Simulation summary

crystal & symmetry & method & result \\
\hline
Zr$_3$TiN & Pm$\bar{3}$m, cubic & r2SCAN meta-GGA & partial DOS of Zr 4d states at E$_F$ per eV and Zr atom 0.43; partial DOS of Ti 3d states at E$_F$ per eV and Ti atom 0.99; partial DOS of N 2p states at E$_F$ per eV and N atom 0.026 \\
Hf$_2$Cr$_4$Ge$_3$C$_3$ & C2/c, monoclinic & r2SCAN meta-GGA & partial DOS of Hf 5d states at E$_F$ per eV and Hf atom 0.42; partial DOS of Cr 3d states at E$_F$ per eV and Cr atom 0.89; partial DOS of Ge 4s states at E$_F$ per eV and Ge atom 0.019; partial DOS of Ge 4p states at E$_F$ per eV and Ge atom 0.25; partial DOS of C 2p states at E$_F$ per eV and C atom 0.074 \\
Cs3AgPb2Br9 & P-3m1 & r²SCAN+rVV10 & partial DOS of Ag 4d states at E$_F$ per eV and Ag atom 0.70; partial DOS of Pb 6s states at E$_F$ per eV and Pb atom 0.38; partial DOS of Pb 6p states at E$_F$ per eV and Pb atom 0.092; partial DOS of Br 4p states at E$_F$ per eV and Br atom 0.34 \\
NaSrAg$_2$Te$_4$ & I4mm, tetragonal & r²SCAN+rVV10 & partial DOS of Ag 4d states at E$_F$ per eV and Ag atom 0.066; partial DOS of Sr 4d states at E$_F$ per eV and Sr atom 0.034; partial DOS of Te 5s states at E$_F$ per eV and Te atom 0.012; partial DOS of Te 5p states at E$_F$ per eV and Te atom 0.34 \\
Mg3Mn2Ga & Fd-3m & r2SCAN meta-GGA & partial DOS of Mn 3d states at E$_F$ per eV and Mn atom 0.50; partial DOS of Ga 4s states at E$_F$ per eV and Ga atom 0.031; partial DOS of Ga 4p states at E$_F$ per eV and Ga atom 0.30 \\
Ba$_2$AgIn & P4/mmm, tetragonal & r2SCAN meta-GGA & partial DOS of Ba 5d states at E$_F$ per eV and Ba atom 0.47; partial DOS of Ag 4d states at E$_F$ per eV and Ag atom 0.031; partial DOS of In 5s states at E$_F$ per eV and In atom 0.040; partial DOS of In 5p states at E$_F$ per eV and In atom 0.92 \\
RbRhNp$_2$S$_4$ & Cmcm, orthorhombic & r2SCAN meta-GGA & partial DOS of Rh 4d states at E$_F$ per eV and Rh atom 0.96; partial DOS of Np 6d states at E$_F$ per eV and Np atom 0.10; partial DOS of Np 5f states at E$_F$ per eV and Np atom 0.57; partial DOS of S 3p states at E$_F$ per eV and S atom 0.15 \\
BaCu$_2$In$_3$ & P6/mmm, hexagonal & r2SCAN meta-GGA & partial DOS of Ba 5d states at E$_F$ per eV and Ba atom 0.44; partial DOS of Cu 3d states at E$_F$ per eV and Cu atom 0.088; partial DOS of In 5s states at E$_F$ per eV and In atom 0.058; partial DOS of In 5p states at E$_F$ per eV and In atom 0.38 \\
Zr$_{18}$Co$_5$Sn$_4$ & Pm, monoclinic & r2SCAN meta-GGA & partial DOS of Zr 4d states at E$_F$ per eV and Zr atom 1.03; partial DOS of Co 3d states at E$_F$ per eV and Co atom 0.65; partial DOS of Sn 5s states at E$_F$ per eV and Sn atom 0.024; partial DOS of Sn 5p states at E$_F$ per eV and Sn atom 0.21 \\
LaY$_2$Pt$_4$ & Immm, orthorhombic & r2SCAN meta-GGA & partial DOS of La 5d states at E$_F$ per eV and La atom 0.62; partial DOS of La 4f states at E$_F$ per eV and La atom 0.059; partial DOS of Y 4d states at E$_F$ per eV and Y atom 0.50; partial DOS of Pt 5d states at E$_F$ per eV and Pt atom 0.26 \\
Y4CoIn3 & P4/mmm & r2SCAN meta-GGA & partial DOS of Y 4d states at E$_F$ per eV and Y atom 0.46; partial DOS of Co 3d states at E$_F$ per eV and Co atom 0.13; partial DOS of In 5s states at E$_F$ per eV and In atom 0.027; partial DOS of In 5p states at E$_F$ per eV and In atom 0.21 \\
CaCu$_4$Si$_3$ & P4/mmm, tetragonal & r2SCAN meta-GGA & partial DOS of Ca 3d states at E$_F$ per eV and Ca atom 0.31; partial DOS of Cu 3d states at E$_F$ per eV and Cu atom 0.14; partial DOS of Si 3p states at E$_F$ per eV and Si atom 0.45 \\
Ag$_2$Zn$_5$Al & Pbam, orthorhombic & r2SCAN meta-GGA & partial DOS of Ag 4d states at E$_F$ per eV and Ag atom 0.066; partial DOS of Zn 3d states at E$_F$ per eV and Zn atom 0.008; partial DOS of Al 3p states at E$_F$ per eV and Al atom 0.33 \\
YZr$_6$Sn$_4$ & R$\bar{3}$m, rhombohedral & r2SCAN meta-GGA & partial DOS of Y 4d states at E$_F$ per eV and Y atom 0.85; partial DOS of Zr 4d states at E$_F$ per eV and Zr atom 1.15; partial DOS of Sn 5s states at E$_F$ per eV and Sn atom 0.013; partial DOS of Sn 5p states at E$_F$ per eV and Sn atom 0.21 \\
Ba$_2$Pd$_6$AlGe & C2/m, monoclinic & r2SCAN meta-GGA & partial DOS of Ba 5d states at E$_F$ per eV and Ba atom 0.22; partial DOS of Pd 4d states at E$_F$ per eV and Pd atom 0.19; partial DOS of Al 3p states at E$_F$ per eV and Al atom 0.45; partial DOS of Ge 4s states at E$_F$ per eV and Ge atom 0.030; partial DOS of Ge 4p states at E$_F$ per eV and Ge atom 0.77 \\
LaMg$_4$In$_2$ & P4$_2$/mnm, tetragonal & r2SCAN meta-GGA & partial DOS of La 5d states at E$_F$ per eV and La atom 1.33; partial DOS of La 4f states at E$_F$ per eV and La atom 0.11; partial DOS of In 5s states at E$_F$ per eV and In atom 0.045; partial DOS of In 5p states at E$_F$ per eV and In atom 0.61 \\
Sc$_4$Mg$_3$Zr & P4/mmm, tetragonal & r2SCAN meta-GGA & partial DOS of Sc 3d states at E$_F$ per eV and Sc atom 1.15; partial DOS of Zr 4d states at E$_F$ per eV and Zr atom 0.95 \\
ScCrPt$_4$Ga$_2$ & P4/mmm, tetragonal & r2SCAN meta-GGA & partial DOS of Sc 3d states at E$_F$ per eV and Sc atom 0.15; partial DOS of Cr 3d states at E$_F$ per eV and Cr atom 0.23; partial DOS of Pt 5d states at E$_F$ per eV and Pt atom 0.081; partial DOS of Ga 4s states at E$_F$ per eV and Ga atom 0.005; partial DOS of Ga 4p states at E$_F$ per eV and Ga atom 0.12 \\
Ta$_6$WAl & Pm$\bar{3}$, cubic & r2SCAN meta-GGA & partial DOS of Ta 5d states at E$_F$ per eV and Ta atom 0.78; partial DOS of W 5d states at E$_F$ per eV and W atom 1.05; partial DOS of Al 3p states at E$_F$ per eV and Al atom 0.11 \\
Ba$_2$RhPtIn$_4$ & Amm2, orthorhombic & r2SCAN meta-GGA & partial DOS of Ba 5d states at E$_F$ per eV and Ba atom 0.37; partial DOS of Rh 4d states at E$_F$ per eV and Rh atom 0.49; partial DOS of Pt 5d states at E$_F$ per eV and Pt atom 0.19; partial DOS of In 5s states at E$_F$ per eV and In atom 0.060; partial DOS of In 5p states at E$_F$ per eV and In atom 0.42 \\
YbIrGe & Pnma & r2SCAN meta-GGA & partial DOS of Yb 5d states at E$_F$ per eV and Yb atom 0.33; partial DOS of Yb 4f states at E$_F$ per eV and Yb atom 3.60; partial DOS of Ir 5d states at E$_F$ per eV and Ir atom 0.39; partial DOS of Ge 4s states at E$_F$ per eV and Ge atom 0.023; partial DOS of Ge 4p states at E$_F$ per eV and Ge atom 0.30 \\
WMo$_2$NiB$_3$ & Cmcm, orthorhombic & r2SCAN meta-GGA & partial DOS of W 5d states at E$_F$ per eV and W atom 0.38; partial DOS of Mo 4d states at E$_F$ per eV and Mo atom 0.58; partial DOS of Ni 3d states at E$_F$ per eV and Ni atom 0.43; partial DOS of B 2p states at E$_F$ per eV and B atom 0.080 \\
HfGa & Cmcm, orthorhombic & r2SCAN meta-GGA & partial DOS of Hf 5d states at E$_F$ per eV and Hf atom 0.76; partial DOS of Ga 4s states at E$_F$ per eV and Ga atom 0.004; partial DOS of Ga 4p states at E$_F$ per eV and Ga atom 0.12 \\
ScAg$_4$ & I4/m, tetragonal & r2SCAN meta-GGA & partial DOS of Sc 3d states at E$_F$ per eV and Sc atom 0.94; partial DOS of Ag 4d states at E$_F$ per eV and Ag atom 0.032 \\